DFT results

At the DFT (r2SCAN) level, TiPd9Zn2 [P4/mmm] shows an average interband dielectric loss factor ε″ over the 800–2500 nm band of 40.
According to DFT (r2SCAN), Co$_3$Ir [No. 65] has an average interband dielectric loss factor ε″ over the 800–2500 nm band of 41.
At the DFT (r2SCAN) level, La2NiIr3Ga4 [P-4m2] shows an average interband dielectric loss factor ε″ over the 800–2500 nm band of 39.
At the DFT (r2SCAN) level, BaLaZn2Ge2 [P-3m1] shows an average interband dielectric loss factor ε″ over the 800–2500 nm band of 12.